| crystal | case | method | remark | result |
|---|---|---|---|---|
| Si0.5Ge0.5(100), OH-terminated Si and H-terminated Ge in each dimer, on alternate sides of the row | etch step (*GeH)(*Si)2Si(OH) + HCl(g) → (*GeH)(*Si)SiCl(OH) + *SiH (HCl breaking the Si-Si back bond), site Si initially bonded to O (1.66 Å), Si (2.35 Å), Si (2.37 Å) and Ge (2.47 Å), 1.22 nm² cell | transition-state theory on rev-vdW-DF2//r²SCAN+rVV10 | r2SCAN+rVV10 missed its lab check on barriers; a lower path may exist; one random arrangement of the alloy | log10(rate/s⁻¹) per free site, from the gas at 1 Torr and 25 °C -13.4; log10(rate/s⁻¹) per free site, from the gas at 1 Torr and 250 °C -6.5; log10(rate/s⁻¹) per free site, from the gas at 1 Torr and 600 °C -2.7; log10 of the rate constant (s⁻¹) from the adsorbed state at 25 °C -10.7; log10 of the rate constant (s⁻¹) from the adsorbed state at 250 °C -0.7; log10 of the rate constant (s⁻¹) from the adsorbed state at 600 °C 4.6 |
| biaxially strained (−3.0%) clean Ge(001)-(2×1) | reaction Si2H6(g) → SiH3* + SiH3* (dissociative adsorption; the two halves go to the two atoms of one dimer) at whichever two nearby dimer atoms give the lowest path (bare Ge and bare Ge), cell cross-section 2.41 nm² parallel to the surface | transition-state theory on HSE06-D3(BJ)//r²SCAN+rVV10 | r2SCAN+rVV10 missed its lab check on barriers; a lower path may exist | log10(rate/s⁻¹) per free site from the gas at 1 Torr, 300 °C -1.2; log10(rate/s⁻¹) per free site from the gas at 1 Torr, 400 °C -0.7; log10(rate/s⁻¹) per free site from the gas at 1 Torr, 500 °C -0.3; log10 of the rate constant in s⁻¹ from the adsorbed state at 300 °C 3.3; log10 of the rate constant in s⁻¹ from the adsorbed state at 400 °C 4.6; log10 of the rate constant in s⁻¹ from the adsorbed state at 500 °C 5.6 |
| 2×1-reconstructed Si(001) with all other surface sites terminated by Cl | reaction Si3H8(g) → Si3H7* + H* (dissociative adsorption) at the two atoms of one dimer (bare Si and bare Si), calculated in a cell of 2.36 square nanometers | transition-state theory on RPBE//r²SCAN+rVV10 | r2SCAN+rVV10 missed its lab check on barriers | log10(r/s⁻¹) per free site from the gas at 1 Torr and 400 °C -3.4; log10(r/s⁻¹) per free site from the gas at 1 Torr and 600 °C -2.5; log10(r/s⁻¹) per free site from the gas at 1 Torr and 800 °C -1.9; log10(r/s⁻¹) per free site from the gas at 1 Torr and 1000 °C -1.5 |
| α-cristobalite SiO2(101) slab with 4.9 single Si–OH groups per square nanometer of surface | reaction O-H* + BH3 → O-BH2* + H2 (first ligand exchange), calculated in a cell of 1.63 square nanometers | transition-state theory on HSE06-D3(BJ)//r²SCAN+rVV10 with a ωB97M-V cluster correction | r2SCAN+rVV10 missed its lab check on barriers | log10(r/s⁻¹) per free site from the gas at 1 Torr and 100 °C -1.8; log10(r/s⁻¹) per free site from the gas at 1 Torr and 200 °C -1.2; log10(r/s⁻¹) per free site from the gas at 1 Torr and 300 °C -0.9; log10(r/s⁻¹) per free site from the gas at 1 Torr and 400 °C -0.6; log10 of the rate constant (s⁻¹) for reaction from the adsorbed state at 100 °C -1.1; log10 of the rate constant (s⁻¹) for reaction from the adsorbed state at 200 °C 1.6 |
| β-ZrF4(-111) | ligand transfer F* + SiCl2(CH3)2 → Cl* + SiFCl(CH3)2, which hands Cl to a top Zr atom (originally bonded to 6 F), 1.80 nm² cell | transition-state theory on rev-vdW-DF2//r²SCAN+rVV10 | r2SCAN+rVV10 missed its lab check on barriers; the barrier may be largely the molecule's release from another site | log10(rate/s⁻¹) per free site, from the gas at 1 Torr and 150 °C -6.1; log10(rate/s⁻¹) per free site, from the gas at 1 Torr and 250 °C -4.9; log10(rate/s⁻¹) per free site, from the gas at 1 Torr and 350 °C -4.1; log10 of the rate constant (s⁻¹) from the adsorbed state at 150 °C 0.6; log10 of the rate constant (s⁻¹) from the adsorbed state at 250 °C 2.7; log10 of the rate constant (s⁻¹) from the adsorbed state at 350 °C 4.2 |
| β-Si3N4(0001) with NH2 at 6.0 × 10¹⁴ cm⁻² and NH at 6.0 × 10¹⁴ cm⁻² | reaction Al-N-H* + Si2Cl6 → Al-N-Si(SiCl3)Cl2* + HCl (next cycle's ligand exchange; following N-H* + AlMe3 → N-AlMe2* + CH4 and then N-AlMe2* + NH3 → N-AlMe(NH2)* + CH4 and then N-AlMe(NH2)* + NH3 → N-Al(NH2)2* + CH4; the grafted Al is bonded to one N and two NH2 of the surface; SiCl3 = trichlorosilyl), calculated in a cell of 1.50 square nanometers | transition-state theory on RPBE//r²SCAN+rVV10 | r2SCAN+rVV10 missed its lab check on barriers; a higher saddle may lie on the way | log10(r/s⁻¹) per free site from the gas at 1 Torr and 300 °C -4.2; log10(r/s⁻¹) per free site from the gas at 1 Torr and 400 °C -3.5; log10 of the rate constant (s⁻¹) for reaction from the adsorbed state at 100 °C 3.5; log10 of the rate constant (s⁻¹) for reaction from the adsorbed state at 200 °C 5.7; log10 of the rate constant (s⁻¹) for reaction from the adsorbed state at 300 °C 7.2; log10 of the rate constant (s⁻¹) for reaction from the adsorbed state at 400 °C 8.2 |
| pristine (111) facet of bixbyite-phase Y2O3 | etch step CH3Cl(g) → CH3 (on 1 O) + Cl (on 3 Y) (CH3Cl breaking its C-Cl bond), computational cell spanning 1.94 nm² in the surface plane | transition-state theory on HSE06-D3(BJ)//r²SCAN+rVV10 | not checked against measurements; a lower path may exist | log10(r/s⁻¹) for barrier crossing per vacant site from the gas at 1 Torr and 250 °C -4.6; log10(r/s⁻¹) for barrier crossing per vacant site from the gas at 1 Torr and 600 °C -1.5; log10 of the rate constant in s⁻¹ for reaction from the adsorbed state at 25 °C -14.3; log10 of the rate constant in s⁻¹ for reaction from the adsorbed state at 250 °C -2.7; log10 of the rate constant in s⁻¹ for reaction from the adsorbed state at 600 °C 3.5 |
| adsorbate-free hexagonal La2O3(0001) | etch step CH3F(g) → CH3 (on 1 O) + F (on 3 La), with the surface's La-O formed (CH3F breaking its C-F bond), computational cell spanning 1.20 nm² in the surface plane | transition-state theory on r²SCAN+rVV10 | not checked against measurements | log10(r/s⁻¹) for barrier crossing per vacant site from the gas at 1 Torr and 25 °C -23.7; log10(r/s⁻¹) for barrier crossing per vacant site from the gas at 1 Torr and 250 °C -12.5; log10(r/s⁻¹) for barrier crossing per vacant site from the gas at 1 Torr and 600 °C -6.3; log10 of the rate constant in s⁻¹ for reaction from the adsorbed state at 25 °C -20.4; log10 of the rate constant in s⁻¹ for reaction from the adsorbed state at 250 °C -6.7; log10 of the rate constant in s⁻¹ for reaction from the adsorbed state at 600 °C 0.7 |
| clean InN(000-1)-(2×2) with In adatoms | reaction N2H4(g) → NH2* + NH2* (dissociative adsorption; NH2 goes to the In adatom and NH2 to the N rest atom) at an adatom and the nearest rest atom (bare In and bare N), cell cross-section 1.30 nm² parallel to the surface | transition-state theory on r²SCAN+rVV10 | this method missed its lab check on barriers | log10(rate/s⁻¹) per free site from the gas at 1 Torr, 400 °C 4.3; log10(rate/s⁻¹) per free site from the gas at 1 Torr, 550 °C 4.1; log10(rate/s⁻¹) per free site from the gas at 1 Torr, 700 °C 3.9; log10 of the rate constant in s⁻¹ from the adsorbed state at 400 °C 4.8; log10 of the rate constant in s⁻¹ from the adsorbed state at 550 °C 6.4; log10 of the rate constant in s⁻¹ from the adsorbed state at 700 °C 7.6 |
| amorphous Al2O3 with 7.2 OH per nm² | etch step *Al + *OH + HF(g) → *Al-F + H2O(g) (HF turning OH into H2O), 1.11 nm² cell | transition-state theory on RPBE//r²SCAN+rVV10 | not checked against measurements; a barrierless path may exist; one patch of a glass that a learned potential made; other bonds change too; the products lie above the transition state; the surface is metastable, as it has a lower form | log10(rate/s⁻¹) per free site, from the gas at 1 Torr and 600 °C 1.7; log10 of the rate constant (s⁻¹) from the adsorbed state at 25 °C 3.9; log10 of the rate constant (s⁻¹) from the adsorbed state at 250 °C 7.2; log10 of the rate constant (s⁻¹) from the adsorbed state at 600 °C 8.9 |
| Ge(001)-2x1:H | reaction SiH2Cl2(g) + H* → SiHCl2* + H2(g) (exchange with a surface group; the two bonds swap partners) at a surface Sn atom next to Ge, cell cross-section 2.56 nm² parallel to the surface | transition-state theory on ωB97M-V//r²SCAN+rVV10 | not checked against measurements; a lower path may exist | log10(rate/s⁻¹) per free site from the gas at 1 Torr, 300 °C -17.4; log10(rate/s⁻¹) per free site from the gas at 1 Torr, 400 °C -14.5; log10(rate/s⁻¹) per free site from the gas at 1 Torr, 500 °C -12.3; log10 of the rate constant in s⁻¹ from the adsorbed state at 300 °C -9.1; log10 of the rate constant in s⁻¹ from the adsorbed state at 400 °C -5.8; log10 of the rate constant in s⁻¹ from the adsorbed state at 500 °C -3.5 |
| (110) face of In0.5Ga0.5As with no preadsorbed species | etch step *GaF + HF(g) → *GaF-F + H (on 1 As) (HF splitting its H-F bond; once the site has reacted with 1 HF), computational cell spanning 1.46 nm² in the surface plane | transition-state theory on rev-vdW-DF2//r²SCAN+rVV10 | not checked against measurements; a higher saddle may lie on the way; the alloy is an ordered stand-in | log10(r/s⁻¹) for barrier crossing per vacant site from the gas at 1 Torr and 250 °C 2.9; log10(r/s⁻¹) for barrier crossing per vacant site from the gas at 1 Torr and 600 °C 3.0; log10 of the rate constant in s⁻¹ for reaction from the adsorbed state at 25 °C -2.1; log10 of the rate constant in s⁻¹ for reaction from the adsorbed state at 250 °C 4.6; log10 of the rate constant in s⁻¹ for reaction from the adsorbed state at 600 °C 8.2 |
| AlN (000-1) surface, H-covered | reaction SiH2Cl2(g) + H* → SiH2Cl* + HCl(g) (exchange with a surface group; the molecule's Cl atom bonds to the surface group's H atom, and the rest of the molecule stays on the surface) at a surface N atom, H atop 3 of 4 outermost atoms, 1.00 nm² lateral cell | transition-state theory on r²SCAN+rVV10 | not checked against measurements; a higher saddle may lie on the way | log10(r/s⁻¹) per free site from the gas at 1 Torr and 1100 °C -4.1; log10(r/s⁻¹) per free site from the gas at 1 Torr and 1350 °C -3.1; log10(r/s⁻¹) per free site from the gas at 1 Torr and 1600 °C -2.4; log10 of the rate constant (s⁻¹) for reaction from the adsorbed state at 1100 °C 2.5; log10 of the rate constant (s⁻¹) for reaction from the adsorbed state at 1350 °C 4.2; log10 of the rate constant (s⁻¹) for reaction from the adsorbed state at 1600 °C 5.5 |
| clean GaAs(110) surface under +3.0% in-plane strain | reaction PH3(g) → PH2* + H* (dissociative adsorption; PH2 goes to the Ga atom and H to the As atom) at two bonded surface atoms (bare Ga and bare As), cell cross-section 1.44 nm² parallel to the surface | transition-state theory on rev-vdW-DF2//r²SCAN+rVV10 | r2SCAN+rVV10 missed its lab check on barriers | log10(rate/s⁻¹) per free site from the gas at 1 Torr, 400 °C -2.1; log10(rate/s⁻¹) per free site from the gas at 1 Torr, 550 °C -1.2; log10(rate/s⁻¹) per free site from the gas at 1 Torr, 700 °C -0.6; log10 of the rate constant in s⁻¹ from the adsorbed state at 400 °C 3.6; log10 of the rate constant in s⁻¹ from the adsorbed state at 550 °C 5.2; log10 of the rate constant in s⁻¹ from the adsorbed state at 700 °C 6.3 |
| GaN (0001) face covered with adsorbed hydrogen | reaction N2H4(g) + H* → N2H3* + H2(g) (exchange with a surface group; the molecule's H atom bonds to the surface group's H atom, and the rest of the molecule stays on the surface) at a surface Ga atom, H-covered to 0.75 monolayer, 1.05 nm² periodic surface cell | transition-state theory on HSE06-D3(BJ)//r²SCAN+rVV10 | not checked against measurements | log10(rate/s⁻¹) per free site from the gas at 1 Torr, 700 °C 3.6; log10(rate/s⁻¹) per free site from the gas at 1 Torr, 900 °C 3.2; log10(rate/s⁻¹) per free site from the gas at 1 Torr, 1100 °C 3.1; common logarithm of the rate constant in s⁻¹ for going from an intermediate over the barrier at 700 °C 4.5; common logarithm of the rate constant in s⁻¹ for going from an intermediate over the barrier at 900 °C 6.0; common logarithm of the rate constant in s⁻¹ for going from an intermediate over the barrier at 1100 °C 7.2 |